aminated monoclinic HfO2(001), with 3.8 bridging NH2 and 3.8 bridging OH per nm², reaction O-H* + MoCl5 → O-MoCl4* + HCl, 1.06 nm² cell, gas at 10 Pa by transition-state theory on HSE06-D3(BJ)//r²SCAN+rVV10 (remark: r2SCAN+rVV10 missed its lab check on sticking probabilities; the slab has a lower form; with estimated vibrations) => log10 of the reverse rate constant in s⁻¹ (250 °C) 10.8, log10 of the reaction probability per collision (250 °C) 0.0
native oxide of Co metal (wurtzite CoO(0001) model, 5.7 bridging OH groups per nm²), reaction Ru(tmm)(CO)3 → C7H5O3Ru* + H* (by C-H scission, and then H2O leaves to the gas; Ru(tmm)(CO)3 = tricarbonyl(trimethylenemethane)ruthenium) at a full inhibitor layer of ethanol (bound by EtOH + OH* → C2H5O* + H2O; 5.7 per nm²), less one molecule per cell,, 1.40 nm² surface unit cell by optB88-vdW//r²SCAN+rVV10 (remark: not checked against measurements; from a constrained structure, not a true saddle; the inhibitors move aside, over an unknown barrier; this method nearly closes the oxide's gap) => transition-state energy (relative to the separated reactants) 1.61 eV, activation barrier (from the adsorbed state) 2.10 eV, shift of the transition-state energy by the inhibitor (inhibited less uninhibited surface, each at its best site) 1.41 eV
bare (110) face of tungsten, (tert-butyl)(dimethylamino)dimethylsilane adsorbed, 1.13 nm² surface unit cell by r²SCAN+rVV10 => molecular adsorption energy (negative if bound) -1.25 eV
bare TiN(100), H2 adsorbed on a full inhibitor layer of CF3COOH (bound by CF3COOH → C2O2F3* + ½ H2; 5.6 per nm²), 1.78 nm² cell, gas at 10 Pa by transition-state theory on optB88-vdW//r²SCAN+rVV10 (remark: r2SCAN+rVV10 missed its lab check on layers' densities and losses) => log10 of the equilibrium fractional coverage by the intact molecule, ignoring reactions (250 °C) -6.2
amorphous SiO2 with 4.1×10¹⁴ OH/cm², reaction O-[C10H23Si]* + MoO2Cl2 → O-MoOCl2(O[C10H23Si])* at a full inhibitor layer of (dimethylamino)dimethyl(octyl)silane (bound by SiMe2(nOct)(NMe2) + H* → SiC10H23* + C2H7N; 2.8 per nm²), less one molecule per cell,, 1.45 nm² surface unit cell by optB88-vdW//r²SCAN+rVV10 (remark: not checked against measurements; one patch of a glass that a learned potential made; the reference layer relaxed to a lower form; the slab has a lower form) => transition-state energy (relative to the separated reactants) 0.98 eV, activation barrier (from the adsorbed state) 1.71 eV, reaction energy (from the separated reactants to the adsorbed products) -0.41 eV
hexagonal-phase La2O3(0001) hydroxylated to 10.0 OH groups/nm², reaction Ru(tmm)(CO)3 → RuC7H6O3* (in which the surface's O-H bond parts; Ru(tmm)(CO)3 = tricarbonyl(trimethylenemethane)ruthenium) at a full inhibitor layer of butanethiol (bound by BuSH + OH* → C4H9S* + H2O; 5.8 per nm²), 1.20 nm² surface unit cell by HSE06-D3(BJ)//r²SCAN+rVV10 (remark: not checked against measurements; from a constrained structure, not a true saddle; the slab has a lower form; the surface has many forms, and lower ones may exist) => transition-state energy (relative to the separated reactants) 5.38 eV, activation barrier (from the adsorbed state) 5.70 eV, shift of the transition-state energy by the inhibitor (inhibited less uninhibited surface, each at its best site) 5.60 eV
hydroxylated monoclinic ZrO2(-111) (4.5 bridging OH per nm²) bearing the product of O-H* + MoO2Br2 → O-MoO2Br* + HBr, reaction MoO2Br* + H2 → MoHO2* + HBr, 1.33 nm² surface unit cell by rev-vdW-DF2//r²SCAN+rVV10 (remark: not checked against measurements; the reference surface relaxed to a lower form) => transition-state energy (relative to the separated reactants) 1.52 eV, reaction energy (from the separated reactants to the adsorbed products) 1.43 eV, reaction energy (from the separated reactants to the separated products) 1.64 eV, desorption energy of the gaseous product 0.21 eV
bare C54-TiSi2(001) vs. a-SiO2 (4.1 OH/nm²), initial uptake of dimethylbis(methylcyclopentadienyl)hafnium with no inhibitor, precursor partial pressure 10 Pa by transition-state theory on optB88-vdW//r²SCAN+rVV10 (no better than guessing on published processes) (remark: r2SCAN+rVV10 missed its lab check on sticking probabilities; first steps on ideal surfaces, not a film's selectivity; one patch of a glass that a learned potential made; the slab has a lower form; this approach missed its lab check on selectivity; uptake on TiSi2(001) may be too high) => log10 of the uptake rate on TiSi2(001) over that on SiO2 (150 °C) 0.0, log10 of the uptake rate on TiSi2(001) over that on SiO2 (250 °C) 0.0, log10 of the uptake rate on TiSi2(001) over that on SiO2 (350 °C) 0.3
bare (0001) face of ruthenium, reaction Ru(tmm)(CO)3 → C7H5O3Ru* + H* (by C-H scission; Ru(tmm)(CO)3 = tricarbonyl(trimethylenemethane)ruthenium) at a full inhibitor layer of imidazole (bound by imidazole → C3H3N2* + ½ H2; 4.4 per nm²), cell footprint 1.57 nm², gas pressure set to 10 Pa by transition-state theory on rev-vdW-DF2//r²SCAN+rVV10 (remark: not checked against measurements; assumes that the H is carried off; from a constrained structure, not a true saddle; the inhibitors move aside, over an unknown barrier; the top may be a constrained point on the way into the layer; with estimated vibrations) => log10 of the net rate per site in s⁻¹, ignoring competing reactions (150 °C) -9.6, log10 of the net rate per site in s⁻¹, ignoring competing reactions (250 °C) -8.0, log10 of the net rate per site in s⁻¹, ignoring competing reactions (350 °C) -6.9
Si(100)-(2×1), with one NH2 and one H on each dimer, and every NH2 on the same side of the row, reaction MoCl5 → MoCl5* (in which the surface's Si-Si bond parts), 1.18 nm² cell by r²SCAN+rVV10 (remark: not checked against measurements; other bonds change too) => reaction energy (from the separated reactants to the adsorbed products) -1.59 eV
bare (100) face of copper, reaction HfCl4 → HfCl3* + Cl* at a full inhibitor layer of butanethiol (bound by BuSH → C4H9S* + ½ H2; 5.9 per nm²), 1.01 nm² surface unit cell by r²SCAN+rVV10 (remark: not checked against measurements; an inhibitor lifts off the surface, over an unknown barrier; includes a rearrangement of the surface; the inhibitors move aside, over an unknown barrier) => transition-state energy (relative to the separated reactants) 1.37 eV, activation barrier (from the adsorbed state) 1.72 eV, shift of the transition-state energy by the inhibitor (inhibited less uninhibited surface, each at its best site) 2.73 eV
amorphous Al2O3 with 7.2×10¹⁴ OH/cm², reaction O-H* + InCp → O-In* + CpH (InCp = (cyclopentadienyl)indium) at a full inhibitor layer of (dimethylamino)trimethylsilane (bound by SiMe3(NMe2) + H* → SiC3H9* + C2H7N; 2.7 per nm²), less one molecule per cell,, cell footprint 1.11 nm², gas pressure set to 10 Pa by transition-state theory on HSE06-D3(BJ)//r²SCAN+rVV10 (remark: not checked against measurements; one patch of a glass that a learned potential made; the slab has a lower form; with estimated vibrations) => log10 of the net rate per site in s⁻¹, ignoring competing reactions (150 °C) 2.0, log10 of the net rate per site in s⁻¹, ignoring competing reactions (250 °C) 1.7, log10 of the net rate per site in s⁻¹, ignoring competing reactions (350 °C) 1.5
amorphous WO3, OH coverage 4.1 nm⁻² (native WOx model), reaction Mo(PhEt)2 → C16H19Mo* + H* (by C-H scission; Mo(PhEt)2 = bis(ethylbenzene)molybdenum), 1.46 nm² surface unit cell by r²SCAN+rVV10 (remark: this method missed its lab check on barriers; a lower path may exist; one patch of a glass that a learned potential made) => transition-state energy (relative to the separated reactants) 1.91 eV
bare NiSi(010), in the setting Pnma, whose b is the shortest axis, reaction Ru(EtCp)2 → C14H17Ru* + H* (by C-H scission; Ru(EtCp)2 = bis(ethylcyclopentadienyl)ruthenium) at a full inhibitor layer of aniline (bound by aniline → C6H6N* + H*; 2.7 per nm²), less one molecule per cell,, 1.13 nm² cell by r²SCAN+rVV10 (remark: the slab has a lower form) => Bader charge of the reacting Ni atom at the transition state 0.02 e, Bader charge of the reacting C atom at the transition state -0.27 e, Bader charge of the reacting H atom at the transition state -0.05 e
bare Pt(111), reaction Ru(tmm)(CO)3 → Ru(tmm)(CO)2* + CO* (Ru(tmm)(CO)3 = tricarbonyl(trimethylenemethane)ruthenium) at a full inhibitor layer of pyridine (bound by pyridine → C5H4N* + ½ H2; 4.2 per nm²), 1.67 nm² cell, gas at 10 Pa by transition-state theory on rev-vdW-DF2//r²SCAN+rVV10 (remark: not checked against measurements; an unconfirmed saddle; with estimated vibrations) => log10 of the rate constant of the reaction from the adsorbed state in s⁻¹ (250 °C) -6.8
ZnO(0001) (wurtzite, hydroxylated, bridging OH 5.6/nm²), tetrakis(dimethylamido)hafnium adsorbed on a full inhibitor layer of butanethiol (bound by BuSH + OH* → C4H9S* + H2O; 5.5 per nm²), cell footprint 1.44 nm², gas pressure set to 10 Pa by transition-state theory on optB88-vdW//r²SCAN+rVV10 (remark: not checked against measurements; the polar slab has an unscreened field; with estimated vibrations) => log10 of the equilibrium fractional coverage by the intact molecule, ignoring reactions (250 °C) -8.8
bare (110) face of molybdenum, reaction Mo(CO)6 → Mo(CO)5* + CO* at a full inhibitor layer of (dimethylamino)dimethyl(octyl)silane (bound by SiMe2(nOct)(NMe2) → SiC12H28N* + ½ H2; 2.6 per nm²), cell footprint 1.54 nm², gas pressure set to 10 Pa by transition-state theory on r²SCAN+rVV10 (remark: not checked against measurements; from a constrained structure, not a true saddle; other bonds change too; the inhibitors move aside, over an unknown barrier; the top may be a constrained point on the way into the layer; with estimated vibrations) => log10 of the prefactor of the reaction from the adsorbed state in s⁻¹ (250 °C) 9.4, log10 of the rate constant of the reaction from the adsorbed state in s⁻¹ (250 °C) -19.2
AlN(0001), with NH2 on three in four of the top Al atoms and NH3 on the rest, carrying the product of N-H* + Ru(EtCp)(NC4H4) → N-Ru(EtCp)* + pyrrole, reaction Ru(EtCp)* + H2 → RuH(EtCp)* + H* (with that H on an atom that held the fragment), cell footprint 1.00 nm², gas pressure set to 10 Pa by transition-state theory on r²SCAN+rVV10 (remark: not checked against measurements; the polar slab has an unscreened field; the precursor's own reaction is doubtful) => Arrhenius activation energy of the reaction from the adsorbed state (250 °C) 0.85 eV, log10 of the prefactor of the reaction from the adsorbed state in s⁻¹ (250 °C) 10.2, log10 of the rate constant of the reaction from the adsorbed state in s⁻¹ (250 °C) 2.0, log10 of the reverse rate constant in s⁻¹ (250 °C) 5.4, log10 of the forward rate per site in s⁻¹, ignoring the reverse reaction (250 °C) -5.5
H-terminated Si0.5Ge0.5(100)-(2×1) (one H per dimer atom), reaction Si-H* + MoCl5 → Si-Cl* + MoHCl4, cell footprint 1.22 nm², gas pressure set to 10 Pa by transition-state theory on HSE06-D3(BJ)//r²SCAN+rVV10 (remark: r2SCAN+rVV10 missed its lab check on sticking probabilities; one random arrangement of the alloy; the saddle may be that of another motion; with estimated vibrations) => log10 of the net rate per site in s⁻¹, ignoring competing reactions (150 °C) 3.8, log10 of the net rate per site in s⁻¹, ignoring competing reactions (250 °C) 3.2, log10 of the net rate per site in s⁻¹, ignoring competing reactions (350 °C) 2.6, log10 of the net rate per site in s⁻¹, ignoring competing reactions (450 °C) 2.2
θ-TaN(0001) bearing a full NH overlayer in the N sites of the following layer, reaction N-H* + MoO2Cl2 → N-MoO2Cl* + HCl, 0.89 nm² surface unit cell by RPBE//r²SCAN+rVV10 (remark: r2SCAN+rVV10 missed its lab check on barriers; its electronic state is in doubt) => transition-state energy (relative to the separated reactants) 1.77 eV
β-Si3N4(0001) with 6.0 Si-H and 6.0 NH per nm², reaction N-H* + Hf(NMe2)4 → N-Hf(NMe2)3* + HNMe2 (Hf(NMe2)4 = tetrakis(dimethylamido)hafnium), 1.50 nm² cell by ωB97M-V//r²SCAN+rVV10 (remark: not checked against measurements; the gaseous product is hardly bound there) => reaction energy (from the separated reactants to the adsorbed products) -0.26 eV